{"formula": "monoclinic O48 Pb1 Sr7 W16", "sg": "C2/m", "xc": "r²SCAN+U", "shear modulus μ [GPa]": 39, "Young's modulus [GPa]": 104}
{"formula": "rhombohedral Ga3 Ni4 Si1", "sg": "R3", "xc": "r2SCAN", "shear modulus μ [GPa]": 81, "Young's modulus [GPa]": 211}
{"formula": "SiNF", "sg": "Pmn21", "xc": "r²SCAN+rVV10", "shear modulus μ [GPa]": 56, "Young's modulus [GPa]": 138}
{"formula": "Bi2Fe4O9", "sg": "Pbam", "xc": "r²SCAN+U", "shear modulus μ [GPa]": 45, "Young's modulus [GPa]": 116}
{"formula": "PdTeI", "sg": "P42/mmc", "xc": "r²SCAN+rVV10", "shear modulus μ [GPa]": 18, "Young's modulus [GPa]": 45}
{"formula": "hexagonal Bi1 C3 Zr4", "sg": "P6₃/mmc", "xc": "r2SCAN", "shear modulus μ [GPa]": 97, "Young's modulus [GPa]": 244}
{"formula": "monoclinic O11 Sr4 Zr4", "sg": "Pm", "xc": "r²SCAN+rVV10", "shear modulus μ [GPa]": 81, "Young's modulus [GPa]": 205}
{"formula": "NaIrSe2", "sg": "P-3m1", "xc": "r²SCAN+rVV10", "shear modulus μ [GPa]": 39, "Young's modulus [GPa]": 98}
{"formula": "Mg3MnO4", "sg": "I4/mmm", "xc": "r²SCAN+U", "shear modulus μ [GPa]": 111, "Young's modulus [GPa]": 271}
{"formula": "PdRh2Se4", "sg": "Fd-3m", "xc": "r2SCAN", "shear modulus μ [GPa]": 23, "Young's modulus [GPa]": 66}
{"formula": "orthorhombic Bi1 S6 Sc3", "sg": "Pnma", "xc": "r2SCAN", "shear modulus μ [GPa]": 32, "Young's modulus [GPa]": 82}
{"formula": "tetragonal Co5 Ga4 Mn1", "sg": "P4/mmm", "xc": "r2SCAN", "shear modulus μ [GPa]": 92, "Young's modulus [GPa]": 236}